Simulation summary

Si, Zn_i defect, charge +1, spin 1/2, about Td symmetry, nucleus: Si with 4 Si at 2.36 to 2.42 Å and 1 Zn at 2.47 Å, 2.47 Å from the atom with the most spin, mean of 4 alike; r²SCAN on HSE06 geometries (remark: probably depends on the cell's size); net unpaired spin inside the atomic Voronoi polyhedron: 0.024 electrons
InGaZnO4 [P2/m], Zn on Ga's site, Ga and Zn ordered in rows, charge +1, spin 1, about Cs symmetry, nucleus: Zn with 5 O at 1.93 to 2.18 Å, part of the defect, 2.07 Å from the atom with the most spin; PBEsol on HSE06 geometries; net unpaired spin inside the atomic Voronoi polyhedron: 0.051 electrons